DFT results

Formula & Symmetry & Case & Method & Remark & Result \\
\hline
cubic LiAuAgAl & #216 & - & PET-OMat-S (machine-learned potential) & - & second-order elastic constant C$_{11}$ 68.40 GPa; second-order elastic constant C$_{12}$ 89.50 GPa; second-order elastic constant C$_{44}$ 41.85 GPa \\
hexagonal hafnium disulphide (HfS$_{2}$) & #194 & - & revTPSS & doubtful: it includes the strain energy of another functional's geometry & energy difference ΔE with respect to the octahedral 1T phase 214.2 meV/atom \\
monoclinic Pb$_{2}$SO$_{5}$ & #12 & - & r2SCAN & - & ε$_{s}$ 24.7 \\
rhombohedral MoSn$_{3}$S$_{8}$ & #166 & +1% biaxial strain parallel to (0001) & PBE & - & lattice constant a 7.575 angstrom; lattice parameter c 17.70 angstrom; density ρ 4.014 g/cm^3; mean distance to the closest neighbouring atom 2.514 angstrom; d$_{min}$(Sn–first shell) 2.623 angstrom; distance from Sn to its farthest first-shell neighbor 2.641 angstrom \\
orthorhombic MnFePd$_{3}$Ni$_{3}$ & #47 & uniaxially strained by +0.8% along [010] & r2SCAN & - & net magnetization 1.30 μB per atom \\
hexagonal LaZn$_{5}$ & #191 & - & rSCAN & - & calculated energy band gap 0.00 eV \\
trigonal SiGe & #156 & - & SevenNet-l3i5 (machine-learned potential) & - & compression modulus 78 GPa \\
monoclinic AuGaSSe & #8 & +1% equibiaxial strain in (001), other strain components zero & PBE+D3(BJ) & doubtful & density of states N(E) averaged over approximately E$_{F}$ ± 0.2 eV 0.214 states/eV per atom \\
TlSe-type thallium indium disulfide & - & - & r2SCAN & - & lattice constant a 7.902 angstrom; lattice parameter c 6.699 angstrom; density ρ 6.087 g/cm^3; mean distance to the closest neighbouring atom 2.711 angstrom \\
trigonal InGa$_{2}$PAs$_{2}$ & #156 & uniaxially strained by +1% along [11-20] & PBE & - & volume 24.8 A^3/atom \\
bismuth triselenide (Bi$_{2}$Se$_{3}$) & - & 2D sheet & HSE06@PBE & - & EA 4.33 eV \\
WSSe & - & 2D sheet, biaxial in-plane strain ε = -2% & PBEsol & doubtful & EA 4.05 eV \\